Compound	System	Theory	Remark	E_LUMO of the reacted slab (E_vac = 0, any gas product removed) [eV]
(100) silicon with a 2×1 dimer reconstruction and every dimer atom singly Br-terminated	etch step (*Si)2(*SiBr)SiBr + HF(g) → (*Si)2(*SiBr)SiF + HBr(g) (HF replacing Br), cell area 1.18 nm²	HSE06-D3(BJ)//r²SCAN+rVV10	its k-points omit Γ, so the gap may be too wide	-4.41